Calculated properties

PBE predicts that Ba2SrSc2S6 (space group I4mm) (remark: doubtful: it includes the strain energy of another functional's geometry) has a mixing energy relative to Ba3Sc2S6 and Sr3Sc2S6 in the Fmmm structure of 10.55 meV/atom.